crystal  symmetry  case  theory  remark  top optical phonon [cm⁻¹]
orthorhombic CNbTa  Fmmm  -  SevenNet-l3i5 (machine-learned potential)  without LO-TO splitting  564
triclinic B3KS5  P1  -  r²SCAN  without LO-TO splitting  967
cubic AgF6InRb2  Fm-3m  -  GGA-PBEsol  without LO-TO splitting  491
ZnPbAsSb  Cc  on the lattice of ZnSnAsSb  PET-MAD-S 1.6 (machine-learned potential)  without LO-TO splitting  262
cubic AgCuLaSc  F-43m  -  GGA-PBEsol  without LO-TO splitting  154
cubic AlO4V  Fd-3m  -  r2SCAN+D3(BJ)-ATM  without LO-TO splitting  997
half-Heusler GeIrTa  -  -  PET-OMat-S (machine-learned potential)  without LO-TO splitting  192
β-Ag2CdI4  I-42m  -  GFN1-xTB (tight binding)  without LO-TO splitting  156